First-principles data

We ran r2SCAN on HSE06 geometries on W incorporated on the Zr sublattice in monoclinic ZrO2 (P2_1/c) (charge 0, spin 1, about C1 symmetry, nucleus: O with 3 Zr at 2.17 to 2.28 Å and 1 W at 2.20 Å, 2.2 Å from the atom with the most spin) (remark: in a test radical the isotropic part was over 25% off the all-electron value) and found that its isotropic part of the ¹⁷O hyperfine tensor is -1.69 MHz and its A_dip(¹⁷O) (A∥ = A_iso + 2A_dip) is 1.59 MHz. When a defect pair of Li in an interstitial position and Y incorporated on the Hf sublattice in monoclinic HfO2 (charge +1, spin 1/2, about C1 symmetry, nucleus: O with 2 Hf at 2.10 to 2.23 Å and 1 Y at 2.28 Å, with the most spin) is calculated with DD-PBE0 on HSE06 geometries (remark: a lower, rearranged state exists), the isotropic part of the ¹⁷O hyperfine tensor is -41.1 MHz, the A_dip(¹⁷O) (A∥ = A_iso + 2A_dip) is -117 MHz, the CQ(¹⁷O) is -14.1 MHz and the Voronoi spin population of the atom is 0.782 electrons. When a defect pair of H in an interstitial position and F incorporated on the O sublattice in θ-Al2O3 (C2/m) (charge +1, spin 1/2, on the O site with 3 Al at a mean 1.83 Å, about C1 symmetry, nucleus: O with 4 Al at 1.77 to 2.00 Å, 2.25 Å from the atom with the most spin) is calculated with DD-PBE0 on HSE06 geometries (remark: this charge is never the stable one), the isotropic part of the ¹⁷O hyperfine tensor is -28.8 MHz, the A_dip(¹⁷O) (A∥ = A_iso + 2A_dip) is -5.95 MHz, the CQ(¹⁷O) is -0.84 MHz and the Voronoi spin population of the atom is 0.033 electrons.